| Formula | Space group | System | Theory | Remark | Result |
|---|---|---|---|---|---|
| Ta6Zr6PdPt3 | R3 | on the lattice of Ta6Nb6PdPt3 | r2SCAN | - | average nearest-neighbor distance 2.655 Å; mean distance d_avg of the 14 nearest atoms from the Zr site 3.008 Å |
| BaPbZr2O6 | Pmm2 | - | SevenNet-l3i5 (machine-learned potential) | - | VRH shear modulus G 62.04 GPa; E_VRH 159.7 GPa; Poisson's ratio ν_H in the Hill approximation 0.287; longitudinal wave speed c_L in a polycrystal 5.553 km/s; polycrystalline transverse sound velocity 3.036 km/s; Debye temperature Θ_D from the average sound velocity 405.4 K |
| La2AgAuO4 | P-1 | +2% uniaxial strain along [010], other dimensions held | r2SCAN | doubtful | hole eff. mass (directional harmonic avg.) 0.872 mₑ |
| Zr6CSb | R-3 | - | MACE-MPA-0 (machine-learned potential) | - | E_form -0.41 eV per atom |
| CaCdCu4O6 | Pmm2 | +0.5% biaxial strain in the (001) plane | r2SCAN | - | a 4.052 Å; unit-cell edge length b 10.16 Å; c-axis lattice parameter 3.517 Å; volumetric mass density 5.766 g/cm3; average nearest-neighbor distance 1.941 Å; d_min(O–first shell) 1.867 Å |
| Pd3Cu7 | C2/m | +2.4% uniaxial strain along [001], other dimensions held | PBEsol | - | density of states N(E) averaged over approximately E_F ± 0.2 eV 0.341 states/eV per atom; strain-induced change in total energy 6.052 meV per atom; uniaxial stress (tension positive) 6.186 GPa |
| Eu2Co3RuSi4 | C222 | +2% uniaxial strain along [010] | r2SCAN | - | cell volume per atom 16.0 Å³ per atom |
| Ta7Pt6 | R-3m | -1.5% uniaxial strain along [11-20] | PBEsol | - | cell volume per atom 16.4 Å³ per atom |
| MoTlOCl4 | C2 | +2% uniaxial strain along [001] | r2SCAN+rVV10 | - | a 11.76 Å; unit-cell edge length b 4.003 Å; c-axis lattice parameter 7.489 Å; volumetric mass density 4.606 g/cm3; average nearest-neighbor distance 2.293 Å; d_min(O–first shell) 1.697 Å |
| CaMg2AgSi | I4mm | - | optPBE-vdW | - | density of states N(E) averaged over approximately E_F ± 0.2 eV 0.422 states/eV per atom |
| CBr2Se4 | Pna21 | - | PBEsol | doubtful: it includes the strain energy of another functional's geometry | E_form 0.11 eV per atom |
| NiIr5 | Cmmm | -1% biaxial strain in the (001) plane | r2SCAN | - | cell volume per atom 13.6 Å³ per atom |
| In7GaTe3Se5 | P3m1 | +3% biaxial strain in the (0001) plane, other dimensions held | rev-vdW-DF2 | - | strain-induced change in total energy 12.09 meV per atom; mean in-plane stress (negative in compression) 1.948 GPa |
| CaPdCuGa2 | I-4m2 | at 2.5 GPa | vdW-DF3-opt1 | - | calculated band gap 0.00 eV |
| CuClI | P-1 | - | rev-vdW-DF2 | - | cell volume per atom 25.7 Å³ per atom |
| C3H6Cl6Si3 | P-1 | at 0.5 GPa | r2SCAN+D3(BJ) | - | hole eff. mass (directional harmonic avg.) 2.732 mₑ |
| Ba2TiSnO6 | P4/mmm | +5.4% shear strain between [001] and [110] | HSE06 | - | calculated band gap 4.00 eV |
| SrEuPd2As2 | Imm2 | - | PBEsol | - | net spin moment 1.09 μB/atom |
| HfAu4 | I4/mmm | - | SevenNet-l3i5 (machine-learned potential) | - | cell volume per atom 18.9 Å³ per atom |
| Cu9Se8 | Fm-3m | - | PBEsol+DMFT | - | max. long-lived d moment (PM state) 0.019 μB; largest instantaneous d-shell magnetic moment 0.437 μB; m*/m_band 1.012 |
| ordered Sn0.75Ge0.25Te | R3m | - | WC | doubtful: the gap is so narrow that the bands may be crossed or inverted | calculated direct band gap 0.081 eV |
| NbMo2S3Se3 | P3m1 | +1% uniaxial strain along [1-100] | r2SCAN+D3(BJ) | - | ⟨ε_⊥⟩ -0.233 % |
| BaCa2CuSi2O8 | P-3m1 | - | SevenNet-0 (machine-learned potential) | - | frequency of the lowest Γ-point optical mode (negative values denote imaginary frequencies) -176.5 cm^-1 |
| 27H-SiC | - | +1% uniaxial strain along [11-20], other dimensions held | r2SCAN+D4 | - | strain-induced change in total energy 1.662 meV per atom; uniaxial stress (tension positive) 5.143 GPa |